With HSE06 on r²SCAN+rVV10 geometries, we obtain for a free-standing (010) film of 6 cation layers cut from monoclinic (P21/c) HfO2 (with 2 NH3 taken up on each face per 26 Å² cell) (remark: not checked against measurements) a γ_surf (mean of both faces, relative to the crystal and free NH3 at 0 K) of 0.80 J m-2, a relative energy (references: bulk monoclinic P21/c and free NH3, 0 K) of 219.7 meV per cation and an integral adsorption energy per NH3, starting from the uncovered film (negative for exothermic uptake) of -0.518 eV.
With LDA on r²SCAN+rVV10 geometries, we obtain for a substrate-free ZrO2 film 6 cation layers thick, cut parallel to the (100) plane of the monoclinic P21/c crystal (NH-for-O exchange at a coverage of 1 per 28 Å² on each surface) (remark: not checked against measurements) a γ_surf (mean of both faces, relative to the crystal and free NH3 and H2O at 0 K) of 2.39 J m-2, an excess energy over the bulk monoclinic (P21/c) polymorph and free NH3 and H2O molecules at 0 K of 688.9 meV per cation and a reaction energy relative to the bare film per O replaced by NH, with NH3 consumed and H2O released (negative if favorable) of 0.991 eV.